The initial uptake of (2,4-dimethylpentadienyl)(ethylcyclopentadienyl)ruthenium after the inhibitor butanethiol (100 Pa; a full layer wherever it stays) on bare TiN(100) versus amorphous SiO2 with 4.1 OH per nm² (precursor at 10 Pa) was studied in transition-state theory on optB88-vdW//r²SCAN+rVV10 (no better than guessing on published processes) (remark: r2SCAN+rVV10 missed its lab check on sticking probabilities; first steps on ideal surfaces, not a film's selectivity; one patch of a glass that a learned potential made; the limits are for a further step that takes 1 s or no time; the slab has a lower form; this approach missed its lab check on selectivity; uptake on SiO2 is rough; uptake on TiN(100) is rough), where its lower limit of the base-10 logarithm of the rate of uptake on TiN(100) relative to that on SiO2 at 150 °C equals -90.4 and its upper limit of log10 of the uptake rate on TiN(100) over that on SiO2 at 150 °C equals -86.2.